First-principles data

When Ti2H3Br3 (Amm2) is calculated with r2SCAN+D3(BJ), the E<sub>form</sub> is -0.77 eV atom⁻¹.
We ran SevenNet-l3i5 (machine-learned potential) on Sc<sub>4</sub>AsSe<sub>3</sub> (Cmmm) (uniaxially strained by -1.5% along [010]) and found that its total energy per atom referenced to zero strain is 2.016 meV/atom and its uniaxial stress σ (positive in tension) is -2.133 GPa.
We ran MACE-MPA-0 (machine-learned potential) on CdGeTeO6 (P-31c) and found that its E<sub>form</sub> is -1.46 eV atom⁻¹.
When V<sub>5</sub>RuFe<sub>4</sub> (P4/mmm) is calculated with SevenNet-l3i5 (machine-learned potential) (remark: without LO-TO splitting), the highest phonon wavenumber at q = 0 (without LO–TO splitting) is 308 cm⁻¹.
When LiAgGaBO<sub>4</sub> (I-4) is calculated with r²SCAN, the volume per atom is 10.1 Å^3/atom.
We ran SevenNet-0 (machine-learned potential) on FeCo<sub>2</sub>Pb (Fm-3m) (remark: without LO-TO splitting) and found that its highest phonon wavenumber at q = 0 (without LO–TO splitting) is 155 cm⁻¹.
We ran TPSS on a two-dimensional structure of Ge<sub>2</sub>Bi<sub>2</sub>Se<sub>5</sub> (biaxially strained in plane by +1%) and found that its electron affinity χ is 5.03 eV.
We ran rev-vdW-DF2 on rhombohedral sulfur ((0001) biaxial strain, ε = +2.25%) and found that its CBM effective mass is 0.80 m_e.